Simulation summary

Calculations on Sb$_{2}$GaP$_{3}$ (space group #146) (lattice parameters set to In$_{2}$GaP$_{3}$ values) with r²SCAN yield a mean distance to the nearest neighbour of 2.441 Å and a mean distance from the Sb site to its 4 nearest neighbours of 2.667 Å.
With r²SCAN, we obtain for MgB$_{2}$C$_{2}$ (space group #58) ([010], [001] shear strain component = +3.6%) a mean distance to the nearest neighbour of 1.714 Å, a shortest distance from C to its first shell of neighbours of 1.570 Å and a longest distance from C to its first shell of neighbours of 1.593 Å.
Calculations on Heusler alloy TiRu$_{2}$Ge ([110], [001] shear strain component = +5.4%) with r²SCAN yield a mean distance to the nearest neighbour of 2.547 Å, a shortest distance from Ti to its first shell of neighbours of 2.551 Å and a longest distance from Ti to its first shell of neighbours of 2.679 Å.
Calculations on CdZnSe$_{2}$ (space group #115) (+2% (001) biaxial strain, out-of-plane dimension fixed) with r²SCAN yield a mean distance to the nearest neighbour of 2.550 Å, a shortest distance from Se to its first shell of neighbours of 2.509 Å and a longest distance from Se to its first shell of neighbours of 2.673 Å.
Calculations on Lu$_{2}$WMo (space group #99) (lattice parameters set to Sc$_{2}$WMo values) with r²SCAN yield a mean distance to the nearest neighbour of 2.789 Å and a mean distance from the Lu site to its 13 nearest neighbours of 3.187 Å.
Calculations on chalcostibite CuSbS$_{2}$ (+3.6% strain along [100], no Poisson relaxation) with HSE yield a mean distance to the nearest neighbour of 2.369 Å, a shortest distance from S to its first shell of neighbours of 2.347 Å and a longest distance from S to its first shell of neighbours of 2.431 Å.
Calculations on ZnGeAs$_{2}$ (space group #122) (lattice parameters set to ZnGeP$_{2}$ values) with r²SCAN yield a mean distance to the nearest neighbour of 2.343 Å and a mean distance from the As site to its 4 nearest neighbours of 2.346 Å.
Calculations on La$_{2}$Au (space group #166) (lattice parameters set to La$_{2}$Rh values) with r²SCAN yield a mean distance to the nearest neighbour of 3.003 Å and a mean distance from the Au site to its 6 nearest neighbours of 3.003 Å.
Calculations on TaNi$_{6}$Cd (space group #123) (lattice parameters set to TaNi$_{6}$In values) with r²SCAN yield a mean distance to the nearest neighbour of 2.552 Å and a mean distance from the Cd site to its 12 nearest neighbours of 2.621 Å.
Calculations on In5Ga2P3As4 (space group R3m) (on the lattice of In5Ga2P3Sb4) with r²SCAN yield a mean distance to the nearest neighbour of 2.644 Å and a mean distance from the As site to its 4 nearest neighbours of 2.694 Å.
Calculations on B$_{2}$PSb (space group #122) (lattice parameters set to B$_{2}$PAs values) with r²SCAN yield a mean distance to the nearest neighbour of 1.956 Å and a mean distance from the Sb site to its 4 nearest neighbours of 2.166 Å.
Calculations on CuSnF$_{6}$ (space group #2) (-4.5% strain along [010], no Poisson relaxation) with HSE yield a mean distance to the nearest neighbour of 1.933 Å, a shortest distance from Cu to its first shell of neighbours of 1.909 Å and a longest distance from Cu to its first shell of neighbours of 1.969 Å.
With r²SCAN, we obtain for NbRh$_{2}$ (space group #63) (lattice parameters set to WRh$_{2}$ values) a mean distance to the nearest neighbour of 2.676 Å and a mean distance from the Nb site to its 12 nearest neighbours of 2.722 Å.
With r²SCAN, we obtain for Cd2SiO4 (space group I-42d) (on the lattice of Zn2SiO4) a mean distance to the nearest neighbour of 1.741 Å and a mean distance from the Cd site to its 4 nearest neighbours of 2.099 Å.
Calculations on tetragonal SrCuO$_{2}$ ([110], [001] shear strain component = +4.5%) with r²SCAN yield a mean distance to the nearest neighbour of 2.106 Å, a shortest distance from Sr to its first shell of neighbours of 2.565 Å and a longest distance from Sr to its first shell of neighbours of 2.647 Å.
With r²SCAN, we obtain for LiYSe$_{2}$ (space group #141) (lattice parameters set to LiYS$_{2}$ values) a mean distance to the nearest neighbour of 2.714 Å and a mean distance from the Se site to its 6 nearest neighbours of 2.738 Å.
With HSE, we obtain for CsIO$_{3}$ (space group #160) (remark: doubtful: two programs disagree under PBEsol) a mean distance to the nearest neighbour of 2.084 Å.
With GGA-PBEsol, we obtain for SrMn2As2 (space group P-3m1) (on the lattice of SrMn2P2) a mean distance to the nearest neighbour of 2.436 Å and a mean distance from the As site to its 4 nearest neighbours of 2.321 Å.
Calculations on VRhZn (space group #129) (-3% (001) biaxial strain, out-of-plane dimension fixed) with r²SCAN yield a mean distance to the nearest neighbour of 2.514 Å, a shortest distance from Zn to its first shell of neighbours of 2.525 Å and a longest distance from Zn to its first shell of neighbours of 3.073 Å.
Calculations on Ba$_{4}$Hf$_{3}$O$_{10}$ (space group #139) ([100], [001] shear strain component = +2.25%) with HSE yield a mean distance to the nearest neighbour of 2.247 Å, a shortest distance from O to its first shell of neighbours of 2.072 Å and a longest distance from O to its first shell of neighbours of 2.114 Å.
Calculations on Pb5SnS5Te (space group P3m1) (-3% biaxial strain in the (11-20) plane, other dimensions held) with r²SCAN+rVV10 yield a mean distance to the nearest neighbour of 2.896 Å, a shortest distance from S to its first shell of neighbours of 2.868 Å and a longest distance from S to its first shell of neighbours of 3.065 Å.
With r²SCAN, we obtain for TiSe (space group #187) (lattice parameters set to TiS values) a mean distance to the nearest neighbour of 2.477 Å and a mean distance from the Se site to its 6 nearest neighbours of 2.477 Å.
With r²SCAN, we obtain for Ti$_{2}$S (space group #164) (lattice parameters set to Hf$_{2}$S values) a mean distance to the nearest neighbour of 2.591 Å and a mean distance from the Ti site to its 3 nearest neighbours of 2.591 Å.
With r²SCAN, we obtain for ZrAgInAl (space group #47) (lattice parameters set to ZrZnInAl values) a mean distance to the nearest neighbour of 2.935 Å and a mean distance from the Ag site to its 12 nearest neighbours of 2.960 Å.